crystal  space group  system  functional  remark  average Poisson strain [%]
corundum-type Ti<sub>2</sub>O<sub>3</sub>  -  uniaxially strained by +0.5% along [0001]  DFT-PBEsol  -  -0.162
Li<sub>2</sub>NbBiO<sub>6</sub>  R-3  uniaxially strained by +1.5% along [0001]  DFT-PBEsol  -  -0.477
Bi2AlFeO6  R3  +1.5% uniaxial strain along [0001]  DFT-PBEsol  not the ground state  -0.217
Pt<sub>4</sub>AlTlP<sub>3</sub>I<sub>3</sub>  P3m1  uniaxially strained by -1.5% along [0001]  DFT-PBEsol  -  0.426
Sc<sub>2</sub>AlN<sub>3</sub>  I4/mmm  uniaxially strained by +3% along [110]  DFT-PBE  -  -0.655
Sc<sub>2</sub>In<sub>2</sub>GaN<sub>5</sub>  R3m  uniaxially strained by +2% along [0001]  DFT-PBEsol  -  -0.371
SrTiO<sub>3</sub>  P6<sub>3</sub>/mmc  uniaxially strained by +2% along [1-100]  DFT (r2SCAN)  -  -0.570
LaYO<sub>3</sub>  P3m1  uniaxially strained by +1.2% along [1-100]  DFT-PBE  -  -0.526
W4SSe7  P3m1  -2% uniaxial strain along [11-20]  PBE+D3(BJ)  -  0.324
ordered Hf<sub>0.5</sub>Zr<sub>0.5</sub>N  P-6m2  uniaxially strained by +0.8% along [1-100]  DFT-PBEsol  -  -0.172
ordered Hf<sub>0.5</sub>Zr<sub>0.5</sub>Ni<sub>3</sub>  P-6m2  uniaxially strained by +2% along [11-20]  DFT-PBE  doubtful  -0.602
La-123 (Ba<sub>2</sub>LaCu<sub>3</sub>O<sub>7</sub>)  -  uniaxially strained by +3% along [001]  DFT-PBEsol  doubtful  -0.634
AgTaO3  R-3c  +3% uniaxial strain along [1-100]  DFT-PBEsol  -  -1.407
AuCuSn<sub>8</sub>  C222  uniaxially strained by -2% along [100]  DFT-PBEsol  doubtful: the k-mesh, or the interpolation on it, may be too coarse  0.790
MgCu2SnS4  I-4  +1.5% uniaxial strain along [001]  DFT-PBEsol  -  -0.611
4H-Au  P6<sub>3</sub>/mmc  uniaxially strained by -1.5% along [0001]  DFT-PBEsol  -  0.672
ordered Ge<sub>1.5</sub>Si<sub>1.5</sub>N<sub>4</sub>  R3  uniaxially strained by -0.75% along [0001]  DFT-PBEsol  -  0.153
ZnCdGeSiO<sub>6</sub>  R3  uniaxially strained by +1% along [0001]  DFT (r2SCAN)  -  -0.159
BePbSTe  R3m  uniaxially strained by +2.4% along [11-20]  rev-vdW-DF2  -  -1.022
TiS<sub>2</sub>  P-3m1  uniaxially strained by -2.4% along [1-100]  PBE+D3(BJ)  -  0.440
ordered Hf<sub>0.5</sub>Zr<sub>0.5</sub>C  P4/mmm  uniaxially strained by -1.2% along [001]  DFT-PBEsol  -  0.214
MoGeSi  I4mm  -0.75% uniaxial strain along [001]  DFT-PBEsol  -  0.144
MgZn4S4Se  R3m  +1.5% uniaxial strain along [1-100]  DFT (LDA)  -  -0.460
SnSi3Ge4  P-4m2  -1.6% uniaxial strain along [001]  DFT-PBE  -  0.453
Sr<sub>2</sub>TiSnO<sub>6</sub>  I4/m  uniaxially strained by +3% along [001]  DFT-PBE  -  -0.867
paraelectric LiTaO<sub>3</sub>  -  uniaxially strained by -0.75% along [1-100]  DFT-PBEsol  -  0.177
YCu<sub>4</sub>Al<sub>8</sub>  I4/mmm  uniaxially strained by +3% along [110]  DFT-PBE  -  -0.615
Zr4Al2CN  P-3m1  -4.5% uniaxial strain along [11-20]  DFT-PBEsol  -  1.077
ordered NaMg<sub>0.5</sub>Cd<sub>0.5</sub>  P6<sub>3</sub>/mmc  uniaxially strained by +3% along [1-100]  DFT (LDA)  -  -1.069
stannite-type Cu<sub>2</sub>FeSnSe<sub>4</sub>  -  uniaxially strained by -1% along [110]  DFT-PBEsol  -  0.357
CoAl<sub>3</sub>  Pm-3m  uniaxially strained by +3% along [111]  DFT-PBEsol  doubtful  -0.825
TaMo<sub>2</sub>N<sub>3</sub>  P-6m2  uniaxially strained by +2% along [0001]  DFT-PBEsol  -  -0.507